According to r2SCAN, Cr₇Mn [#166] (remark: metallic, and in good metals electrons carry most of the heat) has a B/G of 0.75, a P-wave velocity V_P of 5.85 km/s, a shear-wave speed c_s of 4.05 km/s, a mean acoustic wave velocity of 4.41 km/s, a θ_D of 555 K and a κ_L,min of 1.4 W/(m·K).

At the r²SCAN+rVV10 level, NaLa₆OsI₁₂ [#148] shows a magnitude of the spin contribution to the osmium magnetic moment in the presence of SOC of 0.14 μ_B.

According to r²SCAN+rVV10, monoclinic metaboric acid (HBO₂) has a compression modulus of 32 GPa.

At the r2SCAN level, ScZnSn [#194] shows an elastic tensor component C11 of 156 GPa, an elastic tensor component C12 of 58.2 GPa, an elastic tensor component C13 of 50.2 GPa, an elastic tensor component C33 of 78.1 GPa and an elastic tensor component C44 of 54.7 GPa.

According to r²SCAN+rVV10, TlCl [Cmcm] has a c-axis hole mass m_h,c of 0.37 m_e, a hole eff. mass (a direction) of 0.69 m_e and a hole effective mass along the b axis of 0.81 m_e. As measured, TlCl (CsCl structure, Pm-3m) has a hole mass of 0.58 m_e (along parallel, polaron mass, X point). As measured, TlCl (phase not stated) has a hole mass of 0.58 m_e (longitudinal, polaron mass, 100 ellipsoid, at 5 K or lower, cyclotron resonance).

According to r²SCAN+rVV10, C₂H₁₀Co₂F₄N₂O₆P₂ [#15] has an average Bader charge of F of -0.81 e.

According to r²SCAN+U, Li₂MgMnBr₆ [#146] has a V/N of 24 Å3/atom.

According to r2SCAN, Mg2GaSn3 [P4/mmm] has a computed E_g of 0.0 eV.

At the r²SCAN+rVV10 level, C₁₂H₁₀O₂S₂ [#14] shows a density of states effective mass for electrons of 2.8 m_e, a N_C (300 K) of 1.2e+20 per cm³, an energy of the next conduction band above the lowest one of 0.01 eV, a hole mass of 49 m_e, a hole density-of-states effective mass of 24 m_e and an effective valence band density of states (300 K) of 3e+21 per cm³.

At the r2SCAN level, MgCuAu₄ [#12] shows a distance between the nearest copper and gold atoms of 2.71 Å and a distance between the nearest magnesium and gold atoms of 2.77 Å.

At the r2SCAN level, EuNiGe [#14] shows an occupation n_5d per Eu atom of 1.7, a mean energy of the filled europium 5d states measured from the Fermi level of -2.98 eV, an occupation n_4f per Eu atom of 6.8, a mean energy of the filled europium 4f states measured from the Fermi level of -0.33 eV, an occupation n_3d per Ni atom of 8.9 and a mean energy of the filled nickel 3d states measured from the Fermi level of -2.04 eV.

According to r2SCAN, ScRuSn2 [I4/mmm] has a V_zz(Sc) of 0.24 ×10²¹ V/m², a η_Q(Sc) of 0.00, a Sc quadrupolar coupling constant C_Q (absolute value) of 1.28 MHz, a highest Sc NQR frequency of 0.274 MHz, a V_zz(Ru) of 0.42 ×10²¹ V/m² and a η_Q(Ru) of 0.00.